[hybrid DFT (HSE06)] HfRu2FeC (P2/m), Nb_Hf, site fraction 1/6: substitution energy = 1.47 eV